Computed values

1. Hf2MnCo3 (R-3m), Ru substituting for Co, 1 in 12: r²SCAN (remark: doubtful) total magnetization of the cell 21.62 μB
2. CuAg2Au5 (C2/m), Vac_Cu⁰ defect, 32-atom supercell: r2SCAN+SOC N(E) within ~0.4 eV of EF 0.278 states/eV per atom
3. ZrScN (P3m1), O_N defect, on 1 of 9 sublattice sites: OFR2 (remark: doubtful: it includes the strain energy of another functional's geometry) substitutional energy -1.6 eV
4. BiGaCsH (P3m1): r²SCAN bulk modulus K 23 GPa